With DFT (r2SCAN), we obtain for Cr8V (I4/mmm) (remark: doubtful: a missing or small moment may come from starting with too little spin, or none) an energy of formation of 0.20 eV/atom. With DFT (r2SCAN), we obtain for NiCoCa2O2 (I-42m) (remark: doubtful: it includes the strain energy of another functional's geometry) an energy of formation of -1.49 eV/atom. With MS1, we obtain for Hf3TaSe4Te4 (Cm) (remark: doubtful: it includes the strain energy of another functional's geometry) an energy of formation of -0.92 eV/atom. Calculations on Al3Ni7 (C2/m) with r2SCAN+rVV10 yield an energy of formation of -0.45 eV/atom. Calculations on a sheet of Ag2HfCl6 (P-31m) (1 layer) with optB88-vdW (remark: doubtful: it includes the strain energy of another functional's geometry) yield an energy of formation of -1.40 eV/atom. With PET-OMAD-S (machine-learned potential), we obtain for Al2Ag2Y (P4/nmm) an energy of formation of -0.37 eV/atom. With hybrid DFT (HSE06), we obtain for Ga2AlIn2P4As (Cm) an energy of formation of -0.46 eV/atom. Calculations on Al2GaInP2As2 (Cm) with DFT-PBEsol yield an energy of formation of -0.36 eV/atom. Calculations on ordered Mg0.2Cd0.8S (I-4m2) with PBEsol+D3(BJ) (remark: doubtful: it includes the strain energy of another functional's geometry) yield an energy of formation of -0.81 eV/atom. With BLYP, we obtain for ScNa2SbS4 (P2/m) an energy of formation of -1.33 eV/atom. Calculations on Al3YN4 (Pm-3m) with RPA@r2SCAN yield an energy of formation of -1.11 eV/atom. With DFT (LDA), we obtain for BaTa2Se2S4 (Cm) (remark: doubtful: it includes the strain energy of another functional's geometry) an energy of formation of -1.11 eV/atom.